{"formula": "baddeleyite-type HfO2", "case": "-3% strain applied along the [100] axis", "xc": "GGA-PBE", "maximum first-shell bond length around oxygen [Å]": 2.256, "mean transverse normal strain [%]": 0.756}
{"formula": "monoclinic In5Al2N7", "sg": "C2, #5", "xc": "rev-vdW-DF2", "remark": "doubtful: it includes the strain energy of another functional's geometry", "ΔEf [eV atom⁻¹]": -0.43}